| compound | space group | functional | crystallographic density D$_x$ [g cm⁻³] | decomposition energy (negative if stable) [meV/atom] | atomisation energy per atom [eV per atom] |
|---|---|---|---|---|---|
| Rb2SrBeH6 | P21 | r²SCAN | 2.79 | 28 | 2.54 |